Simulation summary

TeZn (P1̄) by GGA-PBEsol -> a-axis lattice constant 4.276 Å, lattice constant b 8.164 Å, lattice parameter c 8.165 Å, crystallographic density Dx 4.829 g/cc, average nearest-neighbor distance 2.590 Å, average distance from Zn to its 4 nearest neighbors 2.642 Å [experiment: TeZn (sphalerite type, F-43m): density 5.641 g/cm³ (298 K, X-ray diffraction)]
Cu₂InPd₃ (Cmmm) by GGA-PBEsol -> bulk modulus 169 GPa
Al₆Cu₂Mo (P3̄m1), Fe-for-Mo substitution (Fe_Mo), on 1 of 4 sublattice sites by GGA-PBEsol -> mean density of states in a window of roughly ±0.4 eV centred on EF 0.461 states/eV per atom, spin polarization around the Fermi energy -11.37 %, net spin magnetic moment per cell 1.813 μB, largest local spin magnetic moment μ_spin 1.536 μB
(110) Ga₃Ir₂Pd surface (P4/mmm), film thickness 4.1 Å by HISS -> workfunction 5.02 eV
CrMoRu6Al4 (Amm2) by GGA-PBEsol -> enthalpy of formation -0.46 eV atom⁻¹
Ta3VW4 (P4/mmm), (110) surface, 11.2 Å film by r2SCAN+D3(BJ)-ATM+SOC -> workfunction 4.84 eV
(110) AuGaSr₄ surface (P4/mmm), film thickness 10.9 Å by vdW-DF-C09 -> mean density of states in a window of roughly ±0.2 eV centred on EF 0.879 states/eV per atom
Ag₂GeHgSTe₃ (P1) by r²SCAN -> enthalpy of formation -0.16 eV atom⁻¹